Calculated properties

wz-CoO(0001) with 5.7 bridging OH nm⁻², as a model of the native oxide on cobalt, reaction RuCpEt(CO)2 → C9H9O2Ru* + H* (by C-H scission; RuCpEt(CO)2 = dicarbonyl(cyclopentadienyl)(ethyl)ruthenium), lateral cell area: 1.40 nm²; r2SCAN+rVV10; Bader charge of the reacting Co atom at the transition state: 1.25 e; Bader charge of the reacting O atom at the transition state: -1.22 e; Bader charge of the reacting C atom at the transition state: -0.46 e; Bader charge of the reacting H atom at the transition state: 0.41 e
CoSi2(111) (bare, Si-Co-Si termination), reaction C5H14NSi* → CH3* + C4H11NSi* at a full inhibitor layer of (dimethylamino)trimethylsilane (bound by SiMe3(NMe2) → SiC5H14N* + H*; 2.7 per nm²), lateral cell area: 1.10 nm²; r2SCAN+rVV10; Bader charge of the reacting Co atom at the transition state: -0.48 e; Bader charge of the reacting Si atom at the transition state: 2.71 e; Bader charge of the reacting C atom at the transition state: -0.63 e
Co(0001) (clean surface), reaction C4H10O3P* → C4H10O2P* + O* at a full inhibitor layer of butylphosphonic acid (bound by BuPO3H2 → PC4H10O3* + ½ H2; 5.4 per nm²), lateral cell area: 1.47 nm²; r2SCAN+rVV10; Bader charge of the reacting Co atom at the transition state: 0.24 e; Bader charge of the reacting P atom at the transition state: 2.72 e; Bader charge of the reacting O atom at the transition state: -1.10 e